DFT-r2SCAN run on Mo2Ni3Pt4 in No. 12 finished: mean Bader charge (Mo) = 1.12 e, mean Bader charge (Ni) = 0.08 e, mean Bader charge (Pt) = -0.62 e